First-principles data

## N2O adsorbed on TiN(111) with a full monolayer of O at the next N lattice sites and 1/3 ML H bonded to the O, adsorbed without dissociation, 1.08/nm²
r2SCAN+rVV10 results
remark: an idealized termination; at best metastable, as a reacted form is lower in r2SCAN+rVV10
net Bader charge on the adsorbate: 0.00 e
work function change on adsorption: -0.05 eV